Simulation summary

compound, symmetry, system, functional, remark, result
HfO2 (hafnium oxide), No. 29, "point defect Y_{Hf}, charge +1, spin 1, about C1 symmetry, nucleus: O with 3 Hf at 2.07 to 2.18 Å, 6.69 Å from the atom with the most spin", HSE, "a lower, rearranged state exists; the defect's images may have set the spin's place; the electron may be partly the host's own", oxygen-17 hyperfine interaction tensor eigenvalue closest to zero 0.23 MHz; ¹⁷O principal hyperfine coupling constant (middle by magnitude) 0.32 MHz; principal component of A(¹⁷O) with the largest absolute value -10.4 MHz; A_iso^core(¹⁷O) 2.97 MHz
Pca2₁ Hf0.5Zr0.5O2 with 6.25% Al on cation sites and 3.12% F on anion sites, -, "σ = 0, single SQS configuration, Hf15Zr15Al2O62F2", r2SCAN+rVV10, not checked against measurements, Hill-averaged bulk modulus 203 GPa; arithmetic mean of the Voigt and Reuss shear moduli 105 GPa
Ru on the Al sublattice at the Σ9 (221)[1-10] symmetric tilt GB of CsCl-ordered NiAl, -, areal solute density 1/0.74 nm⁻², GGA-PBEsol, not checked against measurements; the cut leaves faces that lie above the crystal's plain ones, "solute-induced change in the work of separation per solute atom in the Rice-Wang model, lowest-energy site on either fracture surface (negative = embrittling) 0.18 eV"
Mn at the coincidence boundary between Ir (111) and hexagonal wurtzite AlN (000-1) terminated by N, -, "most stable interstitial site, solute density one per 0.77 nm², cells matched 4:3 at the surfaces, in-plane twist 30°, AlN strains 1% and 1%", r²SCAN, "not checked against measurements; an idealized interface, with no sites tried inside the AlN", "solute binding energy relative to a substitutional site in bulk Ir, negative if bound -0.35 eV"
"substrate-free ZrO2 film with a thickness of 6 cation layers, cut parallel to the (001) plane of the polar Pca21 crystal", -, "polar axis: c, cell: 1×2 (53 Å²), adsorbates per cell: 2 OH⁻ on the positive face and 2 H⁺ on the negative, doping per cell: 1 Sn_Zr, dopant position: outermost cation layer of the positive face", PBEsol on r2SCAN+rVV10 geometries, not checked against measurements, solution energy (taking up rutile SnO2 and giving off monoclinic ZrO2) -0.111 eV per Sn
bare monoclinic HfO2(-111), -, "reaction Hf(dmae)2* + Hdmae(g) → Hf(dmae)3* + H* (on O) (dmae = 2-dimethylaminoethoxide) at a top Hf atom (originally bonded to 6 O), 1.31 nm² cell", HSE06-D3(BJ)//r2SCAN+rVV10, not checked against measurements; a state may be metastable; crowded by its periodic images, reaction energy of ligand uptake -0.98 eV
zinc-blende GaP, F-43m, "Ge on P's site, charge 0, spin 1/2, about C1 symmetry, nucleus: Ga with 3 P at 2.36 to 2.37 Å and 1 Ge at 2.38 Å, 2.38 Å from the atom with the most spin", PBEsol on HSE06 geometries, sensitive to the k-mesh, net spin within the atom's Voronoi cell 0.003 electrons
monoclinic ZrO2, P21/c, "C on O's site next to Sr on Zr's site, charge +2, at a 3-fold site of O, C1 symmetry", r²SCAN, the structure may be metastable in r2SCAN, average distance between the defect C atom and 2 neighboring O atoms 1.310 angstrom; total spin magnetic moment 0 μ_B
polar orthorhombic (Pca21) ZrO2 with La on 3.12% of the cation sites and Cl on 1.56% of the anion sites, -, "stress-free, one quasi-random Zr31LaO63Cl cell, uniform polarization reversal through the tetragonal structure", r2SCAN+rVV10, -, anion switching displacement relative to the cations (mean) 0.585 angstrom; path-averaged effective charge of an anion -1.91 e
rutile tin dioxide, No. 136, "point defect Rh_{Sn}, most stable configuration of each charge state", HSE, not checked against measurements, "(0/-1) thermodynamic transition level above the valence band edge 2.21 eV; dε(0/-1)/dP, referenced to the VBM 19 meV/GPa; pressure coefficient of the depth of the (0/-1) charge transition level below the conduction band edge 36 meV/GPa"
(101)-oriented alpha-cristobalite SiO2 with 4.9 Q3 Si-OH surface sites per nm², -, "band of the Si-O stretch of OH bonded to Si (mixed with the bend of OH bonded to Si; motion of the slab's own bonds; 10 modes per cell) at the reacting site before the step O-H* + MoOCl4 → O-MoOCl3* + HCl, simulation cell of 1.6 nm²", r2SCAN+rVV10, such values missed their lab check in r2SCAN+rVV10, ω_harm (lowest mode of the band) 889 cm-1; highest harmonic frequency in the band 958 cm-1; harmonic infrared absorption frequency for surface-normal polarisation 936 cm-1; harmonic wavenumber for an electric field parallel to the surface 912 cm-1
bare (0001)-oriented ruthenium surface, -, "C atom (bonded to 3 H and C; one of 9 alike) of intact adsorbed Ta(NtBu)(NEt2)3, adsorbed at a surface density of 0.63 × 10¹⁴ per cm²", PBEsol ΔSCF on r2SCAN+rVV10 geometries, "not checked against measurements; a charge-transfer final state, so the main line may lie higher", "core-level C 1s binding-energy shift (relative to C bonded to 3 H and C in gaseous Ta(NtBu)(NEt2)3, a mean over 9 such atoms, after adding the adsorbate-free surface's work function) 0.32 eV"
vacant O site near the boundary between non-crystalline La2O3 and non-crystalline HfO2, -, "distance to interface 1 = 0.5 Å, in a-La2O3, nearest neighbors 1 × Hf, 3 × La", TASK, one site in one model; the same calculation in HSE06 missed its lab check, effective U for charge state 0 0.14 eV; effective U for charge state -1 0.66 eV
short-circuited TaN(111)/Pca2_1-Hf0.5Zr0.5O2(001)/TaN(111) heterostructure with each electrode terminated by its Ta plane, -, "8 cation planes thick, ordered alloy, rock-salt TaN strained to fit the film, abrupt single-domain model, polarization counted from cubic fluorite, with 1/2 O removed and 1/2 N added for each outermost cation at its top interface, polarized away from the top interface", TASK on r2SCAN+rVV10 geometries, not checked against measurements; an electrode reconstructed, electric field across the film thickness (negative when opposing the polarisation) 3.3 MV/cm
NbSi2 (niobium disilicide), No. 180, "vacancy-mediated Rh diffusion, Nb sublattice, paired with V_Nb, rich limits at the elemental references or the onset of spontaneous vacancy formation, other compounds not considered", PBEsol on r2SCAN geometries, the same calculation in r2SCAN missed its lab check; an upper bound; diffusion in real samples may be far faster, activation energy for diffusion including vacancy formation in the niobium-rich limit 8.50 eV; activation energy for diffusion including vacancy formation in the silicon-rich limit 6.52 eV
Mg3CdTe4, P-43m, "H on Te's site, an ordered alloy", G0W0 from r2SCAN + r2SCAN+rVV10 relaxation energies, "spin-orbit coupling matters here, and is left out; the host's gap may be too narrow; not converged with the cell's size; not checked against measurements", (+1/-1) thermodynamic transition level above the valence band edge 2.21 eV
protonolysis reaction WO(CH3O)F3(g) + CH3OH(g) → WO(CH3O)2F2(g) + HF(g), -, -, r2SCAN-D4//ωB97X-D3(BJ), the same calculation in ωB97M-V missed its lab check on transition metals' reaction enthalpies, reaction enthalpy ΔH_r (298 K) 13.8 kJ mol⁻¹
In-site-doped InSb (F-43m) with 4.5×10²⁰ C atoms per cm³ (3.12% of that sublattice), -, "neutral dopant in a periodic supercell, lattice parameters fixed at undoped r2SCAN+rVV10 values, -43m site symmetry", r²SCAN, not checked against measurements, avg. NN bond length at the C atom 2.349 angstrom; C displacement from the substitutional site 0.00 angstrom; average bond length of the replaced host atom before doping 2.824 angstrom
amorphous In-Ga-Zn oxide (In:Ga:Zn = 3:1:2), -, "O atom (neighbours Ga at 1.93 Å (which has 4 O), In at 2.23 Å (5 O), In at 2.24 Å (6 O), In at 2.31 Å (5 O)), defect-free, quenched sample 5, 1 eV broadening, energy scale calibrated to ZnO's measured peak", r2SCAN with half a core hole, not checked against measurements; a learned potential made the glass, "O K-edge XANES peak height (absolute cross section, peak 1 of 3) 1.01 Mb; X-ray absorption cross-section σ at the 2nd of 3 O K-edge peaks 1.05 Mb; peak absorption cross section σ_peak at the oxygen K edge (3rd peak out of 3) 0.99 Mb"
p(2×2) buckled-dimer reconstruction of clean Si(100), -, "band of the Si-N stretch of N bonded to two C and Si (mixed with the symmetric N-C stretch of CH3 bonded to N; one mode per cell) at the reacting site after the step HfCp(NMe2)3 → Hf(C5H5)(NMe2)2* + NMe2*, simulation cell of 1.2 nm²", rev-vdW-DF2, the product may have lower forms, harmonic frequency ω 632 cm-1
4H-silicon carbide, -, "S_{C}-F_{i} pair, 4H polytype, charge -1, on the C site with 4 Si at 1.88 to 1.90 Å, atom: F with 3 Si at 1.88 to 1.93 Å, 5 C at 2.29 to 2.35 Å and 1 S at 2.32 Å, part of the defect", r2SCAN ΔSCF, "such values missed their lab check, which had only other elements", F 1s core-level binding energy shift relative to substitutional F on the C site in charge state +1 -2.64 eV; initial-state contribution to the F 1s core-level shift relative to substitutional F on the C site in charge state +1 -2.61 eV; final-state screening term in ΔE_B(F 1s) relative to F_C(q = +1) -0.03 eV
a single Mn adatom at a B step (with a triangular microfacet) of Ir(111), -, -, transition-state theory on RPBE with r2SCAN+rVV10's prefactor, the same calculation in r2SCAN+rVV10 missed its lab check on barriers, edge-diffusion jump rate per path along the base of the step at 25 °C 1.3e+06 s⁻¹; edge-diffusion jump rate per path along the base of the step at 100 °C 2.3e+07 s⁻¹; edge-diffusion jump rate per path along the base of the step at 250 °C 6e+08 s⁻¹; edge-diffusion jump rate per path along the base of the step at 400 °C 3.7e+09 s⁻¹
ligand redistribution GeH3CH3(g) + Al(CH3)3(g) → GeH2(CH3)2(g) + AlH(CH3)2(g), -, -, ωB97M-V//ωB97X-D3(BJ), -, "transmission coefficient κ (Eckart tunneling, highest TS, 100 °C) 1.1; transmission coefficient κ (Eckart tunneling, highest TS, 200 °C) 1; transmission coefficient κ (Eckart tunneling, highest TS, 300 °C) 1; transmission coefficient κ (Eckart tunneling, highest TS, 400 °C) 1"
CoSi2, Fm-3m, "Cr migration by the vacancy mechanism, on Co's site, paired with a vacancy of Co", optB86b-vdW on r2SCAN geometries, not checked against measurements; an upper bound; activation energies built on it missed their lab check, "barrier to long-range 3D migration 2.38 eV; E_saddle,max (solute hops) − E_min (solute–vacancy pair) 2.15 eV"
hydroxylated α-Al2O3(0001) surface with 15.3 bridging OH groups per nm², -, "band of the symmetric Si-C stretch of CH3 bonded to Si (one mode per cell) at the reacting site before the step O-SiMe3* + TiCl4 → O-TiCl3* + SiMe3Cl (earlier: SiMe3(NMe2) binds at O-H and loses NMe2 as HNMe2), simulation cell of 1.4 nm²", GGA-PBEsol, -, average interatomic distance in the bonds that stretch 1.887 angstrom
clean 2×1-reconstructed Si0.25Ge0.75(001) surface, -, "band of the Si-H stretch of SiH2 bonded to C and Si (2 modes per cell) at the reacting site after the step SiH3CH3(g) → SiH2CH3* + H* (at the two atoms of one dimer (bare Si and bare Si)), simulation cell of 2.5 nm²", GGA-PBEsol, the product may have lower forms, average interatomic distance in the bonds that stretch 1.503 angstrom
"rearranged form of fluorinated wurtzite ZnO(10-10), with F, after replacing 2.2 O per nm² by 2 F each", -, "reaction O(surface) + 2 HF(g) → 2 F(surface) + H2O(g), 1.34 nm² cell", r2SCAN+rVV10, "not checked against measurements; a rebuilt layer, which a real surface needn't reach", average reaction energy from zero to this coverage -1.16 eV
V_O near the interfaces of a HfO2/SiO2 bilayer on Si(001), -, "2.3 Å inside a-SiO2, from interface 3, the second interface of SiO2 with HfO2, at a 2-fold Si-coordinated site", HISS, one site in one model; includes a wider rearrangement of the stack; not converged with the cell's size; the same calculation in HSE06 missed its lab check, effective U for charge state +1 -2.06 eV
bare (111)-oriented aluminum surface, -, "ordered monolayer of the thiol C18H38S (R-SH → RS* + ½ H2, R = octadecyl), 1-molecule cell, 4.84 molecules/nm²", rev-vdW-DF2, not checked against measurements; a thicker slab binds a little more weakly, "ΔE_rxn per molecule (vs uncoated surface + gas, negative if favourable) -2.58 eV; areal reaction energy ΔE/A (uncoated surface and gas as reference, ΔE < 0 favorable) -12.5 eV/nm²"
bare (010) facet of β-phase Ga2O3, -, "band of the umbrella of CH3 bonded to Si (3 modes per cell) at the reacting site after the step SiMe3(NMe2) → SiMe3* + NMe2*, simulation cell of 1.4 nm²", rev-vdW-DF2, not checked against measurements; the product may have lower forms, I_IR per cell (E ⊥ surface) 13 km/mol
metal-ferroelectric-metal stack of (001)-oriented P4mm BaTiO3 and Pt(001) electrodes at zero bias, -, "17 cation planes thick, ending in TiO2, fcc Pt strained to fit the film, abrupt single-domain model, with Nb in place of all the outermost cations at its top interface, polarized toward the top interface, reached by spontaneous reversal from the opposite polarity", LDA on r2SCAN+rVV10 geometries, "not checked against measurements; a band edge may be pinned at the Fermi level; carriers spilled into the film in r2SCAN+rVV10, so barriers and fields reflect a pinned band edge, not the interface in the reference capacitor", shift of the top interface's electron barrier from the stoichiometric interface's (with the stoichiometric capacitor polarized the opposite way) 0.22 eV
bound adduct of Sb(N(CH3)2)3 and H that precedes the gas-phase abstraction to Sb(CH3NCH2)(N(CH3)2)2 + H2, -, spin doublet, PBE0-D3(BJ)//ωB97X-D3(BJ), not checked against measurements, relative enthalpy ΔH at 298 K (isolated reactants taken as zero) -45.7 kJ mol⁻¹